DFT results

| compound | symmetry | theory | remark | mixing energy relative to Sb and Ge in the R-3m structure [meV atom⁻¹] |
|---|---|---|---|---|
| Ge5Sb3 | Pm-3m | PBEsol | doubtful: the cell and its end members may not have kept one structure | 28.35 |